Simulation summary

Task: estimate the ωB97X-D3(BJ) result for the product complex for the gas-phase ligand-exchange reaction MoH(O)2I + SiH4 → MoH2(O)2 + SiH3I (singlet).
Answer: scissile Mo–I bond distance 2.85 Å, MBO(Mo–I) for the bond broken during the reaction 0.57, scissile Si–H bond distance 2.74 Å, MBO(Si–H) for the bond broken during the reaction 0.02, distance between the Mo and H atoms that become bonded in the reaction 1.71 Å and MBO(Mo–H) for the bond formed during the reaction 0.89

Task: estimate the ωB97X-D3(BJ) result for the transition state for the gas-phase protolysis reaction MoI4 + HCOOH → Mo(HCOO)I3 + HI (triplet path).
Answer: r_Mo–I (breaking bond) 2.86 Å, Mayer bond order of the breaking Mo–I bond 0.56, r_H–O (breaking bond) 1.75 Å, Mayer bond order of the breaking H–O bond 0.08, forming Mo–O bond length 1.94 Å and BO_Mayer(Mo–O) of the forming bond 0.69

Q: What does ωB97X-D3(BJ) give for the silyl-transfer reaction MoO2I2 + SiH2Cl2 → MoO2(SiHCl2)I + HI in the gas phase?
A: The bond length r(Mo–I) (reactant 1, reacting bond) is 2.57 Å, the MBO(Mo–I) for the reacting bond in the first reactant is 1.12, the Mo partial charge in the first reactant (Hirshfeld scheme) is 0.75 e, the d(H–Si) of the reacting bond in the second reactant is 1.47 Å and the MBO of the reacting H–Si bond in reactant 2 is 0.94.